Formula & System & Functional & Remark & Energy change on moving the solute from a substitutional site in bulk Ir to the segregation site [eV] \\
\hline
oxygen impurity at the CSL Σ3 (111)[1$\bar{1}$0] symmetric tilt boundary in face-centred cubic iridium & substituting for Ir 0.4 Å from the boundary plane, one solute atom per 0.77 nm² & DFT-r2SCAN & this method missed its lab check; the solute relaxes over 1 Å off that site & 0.02 \\